MS-B86bl predicts that a (101)-oriented surface of Sc₂BiO₂ (I4/mmm) (7.0 Å film) (remark: doubtful) has a DOS near E_F (about ±0.2 eV) of 0.207 states/eV per atom.
HSE06 gives a (010) surface slab of Y₆N₅F (about 10 Å thick ({110} on the underlying cubic axes)) a DOS near E_F (about ±0.2 eV) of 0.194 states/eV per atom.
OFR2 gives Ca₄ZnAl (P4/mmm) a DOS near E_F (about ±0.2 eV) of 0.733 states/eV per atom.
r2SCAN predicts that a (100)-oriented surface of Au₅BiS₄ (P1̄) (4.0 Å film) has a DOS near E_F (about ±0.2 eV) of 0.344 states/eV per atom.
HISS predicts that a (10-10) film of Ca2Cu3 (about 11 Å thick) (remark: doubtful) has a DOS near E_F (about ±0.2 eV) of 0.463 states/eV per atom.
HSE12s gives Ti₆In₂N (P3̄m1) a DOS near E_F (about ±0.2 eV) of 0.877 states/eV per atom.
BEEF-vdW gives PdNiCu₄ (P4/mmm) a DOS near E_F (about ±0.2 eV) of 0.450 states/eV per atom.
LDA gives Zr₂ZnIn (I4/mmm) a DOS near E_F (about ±0.2 eV) of 0.778 states/eV per atom and a Fermi-surface average of v_F of 4.226 10⁵ m/s.